Computed values

orthorhombic Ba2FeSe3 in Pnma, orthorhombic
functional: r2SCAN+rVV10
spacing between the uppermost valence band and the next one of like spin: 0.00 eV

monoclinic Tl3PaV2S6 in C2/m, monoclinic
functional: DFT (r2SCAN)
spacing between the uppermost valence band and the next one of like spin: 0.00 eV

Sr2CrF6 in P42/mnm
functional: r2SCAN+U
spacing between the uppermost valence band and the next one of like spin: 0.00 eV

Na7U5Si4O24 in P-1
functional: r2SCAN+U
spacing between the uppermost valence band and the next one of like spin: 0.00 eV
magnitude of the VBM offset between spin channels: 0.89 eV

triclinic SrCuNpO5 in P-1, triclinic
functional: DFT (r2SCAN)
spacing between the uppermost valence band and the next one of like spin: 0.17 eV
magnitude of the VBM offset between spin channels: 0.32 eV

orthorhombic SrMn3(AsO4)3 in Imma, orthorhombic
functional: r2SCAN+U
spacing between the uppermost valence band and the next one of like spin: 0.00 eV

monoclinic Pb2InNpBr8 in P2/m, monoclinic
functional: r2SCAN+rVV10
spacing between the uppermost valence band and the next one of like spin: 0.07 eV

cubic Cs2PbCuF6 in Fm-3m, cubic
functional: DFT (r2SCAN)
spacing between the uppermost valence band and the next one of like spin: 0.51 eV

monoclinic TlAgMnCl4 in P21/m, monoclinic
functional: r2SCAN+U+rVV10
spacing between the uppermost valence band and the next one of like spin: 0.14 eV

monoclinic Sr2CrPaS6 in P21/c, monoclinic
functional: DFT (r2SCAN)
spacing between the uppermost valence band and the next one of like spin: 0.02 eV

trigonal AcGeIrO6 in P-31c, trigonal
functional: DFT (r2SCAN)
spacing between the uppermost valence band and the next one of like spin: 0.39 eV

gamma-Fe2WO6
functional: r2SCAN+U
spacing between the uppermost valence band and the next one of like spin: 0.00 eV

monoclinic Na2NpO3 in C2/m, monoclinic
functional: DFT (r2SCAN)
spacing between the uppermost valence band and the next one of like spin: 0.00 eV

monoclinic K2Er2PaS6 in C2/m, monoclinic
functional: r2SCAN+rVV10
spacing between the uppermost valence band and the next one of like spin: 2.32 eV
magnitude of the VBM offset between spin channels: 2.29 eV

cubic Cs2MnSnBr6 in Fm-3m, cubic
functional: r2SCAN+U+rVV10
spacing between the uppermost valence band and the next one of like spin: 0.34 eV

orthorhombic EuAg2SiSe4 in I222, orthorhombic
functional: r2SCAN+rVV10
spacing between the uppermost valence band and the next one of like spin: 0.00 eV

monoclinic Tl2TcI4Br2 in C2/m, monoclinic
functional: r2SCAN+rVV10
spacing between the uppermost valence band and the next one of like spin: 0.06 eV

cubic Cs2ZnMnF6 in Fm-3m, cubic
functional: r2SCAN+U
spacing between the uppermost valence band and the next one of like spin: 0.28 eV

trigonal YAgMnCl6 in P-31c, trigonal
functional: r2SCAN+U+rVV10
spacing between the uppermost valence band and the next one of like spin: 0.00 eV

monoclinic NaRhF5 in C2/c, monoclinic
functional: DFT (r2SCAN)
spacing between the uppermost valence band and the next one of like spin: 0.29 eV

orthorhombic Rb2LiFeMo3O12 in Pnma, orthorhombic
functional: r2SCAN+U
spacing between the uppermost valence band and the next one of like spin: 0.00 eV

triclinic C10H10Cl6CoN2 in P-1, triclinic
functional: r2SCAN+rVV10
spacing between the uppermost valence band and the next one of like spin: 0.00 eV
magnitude of the VBM offset between spin channels: 0.91 eV

monoclinic CoRhTiSe4 in Cm, monoclinic
functional: DFT (r2SCAN)
spacing between the uppermost valence band and the next one of like spin: 0.25 eV

Ca2FeO3Br in P4/nmm
functional: r2SCAN+U+rVV10
spacing between the uppermost valence band and the next one of like spin: 0.00 eV